When rhombohedral BiInF6 (R-3, #148) is calculated with PBEsol, the cell length a is 5.823 angstrom, the lattice parameter c is 15.05 angstrom, the ρ_calc is 4.934 g cm⁻³, the average nearest-neighbor distance is 2.105 angstrom and the shortest interatomic distance is 2.083 angstrom. When a gold-on-copper substitution in tetragonal Zr2CuS4 (I41/amd, #141) (1 in 4) is calculated with r2SCAN, the cell length a is 7.397 angstrom, the lattice parameter c is 10.49 angstrom, the average distance from the dopant site to its 4 nearest neighbors is 2.414 angstrom and the per-atom volume change ΔV/V0 is 2.000 %. We ran r2SCAN on monoclinic HgZn7S8 (Cm, #8) and found that its cell length a is 26.22 angstrom, its b is 3.840 angstrom and its lattice parameter c is 6.676 angstrom. We ran r2SCAN on an yttrium-on-lanthanum substitution in monoclinic LaRh2PtB (P2/m, #10) (1 in 6) and found that its cell length a is 4.245 angstrom, its b is 4.303 angstrom, its lattice parameter c is 4.301 angstrom, its average distance from the dopant site to its 12 nearest neighbors is 2.979 angstrom and its per-atom volume change ΔV/V0 is -0.996 %. When a bismuth-on-arsenic substitution in orthorhombic Sc4AsSb3 (Cmmm, #65) (1 in 4) is calculated with r2SCAN, the cell length a is 8.233 angstrom, the b is 11.64 angstrom, the lattice parameter c is 4.106 angstrom, the average distance from the dopant site to its 6 nearest neighbors is 2.970 angstrom and the per-atom volume change ΔV/V0 is 1.744 %. We ran r2SCAN on Ni substituting for Mn in MnCo2Al (Fm-3m) (1 in 8) and found that its cell length a is 5.656 angstrom, its average distance from the dopant site to its 8 nearest neighbors is 2.429 angstrom and its per-atom volume change ΔV/V0 is -0.251 %. We ran r2SCAN on orthorhombic MgY2S4 (Cmc21, #36) and found that its cell length a is 3.784 angstrom, its b is 12.48 angstrom and its lattice parameter c is 12.85 angstrom. We ran r2SCAN on Au substituting for Ru (site 4 of 4) in TaNbRu4Rh2 (Pmm2) (1 in 16) and found that its cell length a is 3.868 angstrom, its b is 3.896 angstrom, its lattice parameter c is 7.735 angstrom, its average distance from the dopant site to its 12 nearest neighbors is 2.787 angstrom and its per-atom volume change ΔV/V0 is 0.649 %. When linzhiite (iron disilicide) is calculated with r2SCAN, the cell length a is 2.680 angstrom and the lattice parameter c is 5.106 angstrom. When it is measured, a = 2.684, c = 5.128 Å (tetragonal). When Hg substituting for In in beta-InSe (P63/mmc) (1 in 16) is calculated with r²SCAN+D3(BJ), the cell length a is 4.041 angstrom, the lattice parameter c is 16.72 angstrom, the average distance from the dopant site to its 4 nearest neighbors is 2.704 angstrom and the per-atom volume change ΔV/V0 is -0.864 %. When tetragonal CaMgLa2 (P4/mmm, #123) is calculated with r2SCAN, the cell length a is 4.050 angstrom and the lattice parameter c is 8.761 angstrom. We ran r2SCAN on a germanium-on-aluminum substitution (next to 6 Al, 3 Hf and 3 Nb) in trigonal Hf3NbAl2C2 (P3m1, #156) (1 in 8) and found that its cell length a is 3.216 angstrom, its lattice parameter c is 14.19 angstrom, its average distance from the dopant site to its 12 nearest neighbors is 3.057 angstrom and its per-atom volume change ΔV/V0 is -0.541 %. We ran PBEsol on D019 Fe3Ga and found that its cell length a is 5.093 angstrom and its lattice parameter c is 4.110 angstrom. When VSnO4 (I41md) is calculated with r2SCAN, the cell length a is 6.513 angstrom, the lattice parameter c is 6.196 angstrom, the ρ_calc is 5.904 g cm⁻³, the average nearest-neighbor distance is 1.940 angstrom and the shortest interatomic distance is 1.915 angstrom. When trigonal Hf5TaC4N2 (P-3m1, #164) is calculated with r2SCAN, the cell length a is 3.240 angstrom and the lattice parameter c is 15.80 angstrom. We ran HSE06 on tetragonal RaAgPoF (P4/nmm, #129) and found that its cell length a is 4.722 angstrom, its lattice parameter c is 9.992 angstrom, its ρ_calc is 8.375 g cm⁻³, its average nearest-neighbor distance is 2.875 angstrom and its shortest interatomic distance is 2.770 angstrom. We ran r2SCAN on a nitrogen-on-carbon substitution in tetragonal MgScZr2C (P4/mmm, #123) (1 in 6) and found that its cell length a is 4.593 angstrom, its lattice parameter c is 4.557 angstrom, its average distance from the dopant site to its 6 nearest neighbors is 2.278 angstrom and its per-atom volume change ΔV/V0 is -0.976 %. We ran HSE06 on trigonal FrLi3S2 (P-3m1, #164) and found that its cell length a is 5.915 angstrom, its lattice parameter c is 6.740 angstrom, its ρ_calc is 2.504 g cm⁻³, its average nearest-neighbor distance is 2.507 angstrom and its Li–neighbour distance averaged over the 2 closest atoms is 2.223 angstrom. We ran r2SCAN on N substituting for O (4-fold site) in La4Zr3O12 (R-3) (1 in 24) and found that its cell length a is 5.859 angstrom, its lattice parameter c is 26.71 angstrom, its mean separation between the doped site and its nearest neighbour (NN) is 2.142 angstrom and its per-atom volume change ΔV/V0 is 0.533 %. We ran r2SCAN on a phosphorus-on-nitrogen substitution (next to 3 Ca and 3 Zr) in rhombohedral Ca4Zr3TaN8 (R-3m, #166) (1 in 16) and found that its cell length a is 6.609 angstrom, its lattice parameter c is 16.98 angstrom, its average distance from the dopant site to its 6 nearest neighbors is 2.516 angstrom and its per-atom volume change ΔV/V0 is 3.701 %. When SrCa2Pd2 (P4/mbm) is calculated with r2SCAN, the cell length a is 7.967 angstrom and the lattice parameter c is 4.220 angstrom. We ran r2SCAN on monoclinic Y3PS2 (C2/m, #12) and found that its cell length a is 6.827 angstrom, its b is 11.84 angstrom, its lattice parameter c is 6.850 angstrom, its ρ_calc is 4.603 g cm⁻³, its average nearest-neighbor distance is 2.763 angstrom and its conventional unit cell angle β is 109.4 deg. We ran r²SCAN+D3(BJ) on a phosphorus-on-sulfur substitution (site 2 of 2) in trigonal Zr3S2Se4 (P3m1, #156) (12.5% P) and found that its cell length a is 3.750 angstrom, its lattice parameter c is 18.01 angstrom, its average distance from the dopant site to its 3 nearest neighbors is 2.563 angstrom and its per-atom volume change ΔV/V0 is -0.879 %. When chalcopyrite cadmium silicon diarsenide is calculated with r2SCAN, the cell length a is 5.918 angstrom and the lattice parameter c is 10.94 angstrom. When CdSiAs2 (I-42d) is measured, a = 5.884, c = 10.882 Å (chalcopyrite, 298 K).